compound; symmetry; system; theory; result; lab value
MnFeO3; No. 8; -; r2SCAN; "maximum on-site magnetic moment 3.58 μB; magnetization 0.06 T; E(lowest non-FM order) − E(FM) -203 meV per magnetic atom"; -
K3NaFeCl6; C2; -; r2SCAN+U+rVV10; total magnetic moment per atom 0.00 μB/atom; -
Si2H6Te (disilyl telluride); No. 34; -; r2SCAN+D4; atomic volume 17.0 Å3/atom; -
Na2Li3Mn3O8; No. 81; -; r2SCAN+U; "mass per unit volume 3.51 g/cm3; E_compound − E_competing phases 239 meV atom⁻¹"; -
CaY3N3; No. 221; -; r2SCAN; atomic volume 16.9 Å3/atom; -
LuPdSn; No. 189; -; r2SCAN; atomic volume 20.8 Å3/atom; -
LaEuIn4; No. 194; -; r2SCAN; "maximum on-site magnetic moment 6.90 μB; magnetization 0.50 T; unsigned degree of spin polarisation at E_F 7 %; E(lowest non-FM order) − E(FM) 7 meV per magnetic atom"; -
Ag2CrO4 (disilver chromate); No. 70; -; PBE; "mass per unit volume 5.25 g/cm3; E_compound − E_competing phases -11 meV atom⁻¹; cohesive energy per atom 4.17 eV per atom"; Ag2CrO4 (Pnma): density = 5.63 g/cm³ (298 K)
SrFeP; No. 194; -; r2SCAN; atomic volume 21.7 Å3/atom; -
LuFeO3 orthoferrite; -; compare: mixture; PBE against the same mixture; ΔE_PBE vs. competing-phase mixture 30 meV atom⁻¹; -
RbSiF5; Pna21; -; PBE0; "computed E_g (direct) 10.18 eV; mass per unit volume 3.23 g/cm3; E_compound − E_competing phases 21 meV atom⁻¹"; -
Rb2Ni3O4; R-3m; -; r2SCAN+rVV10; computed electronic band gap 1.20 eV; -